NiRu<sub>3</sub>W<sub>2</sub> (P1, #1); MACE-MPA-0 (machine-learned potential); V/N 14.3 Å3/atom